Within PBEsol ΔSCF on r²SCAN+rVV10 geometries, a surface Hf atom (bonded to 6 O; 0.9 Å below the adsorbate-free surface's top heavy atom) beside reacted Cl2 (split into Cl (on Hf) and Cl (on O)) on clean monoclinic HfO2(001) surface (surface coverage 0.95 nm⁻²) (remark: its lab check passed, but had no case like this; the surface is metastable, as it has a lower form; other products may be lower; less sure for a transition metal in a compound) is found to have a Hf 4f7/2 binding energy shift relative to the substrate peak of -0.08 eV.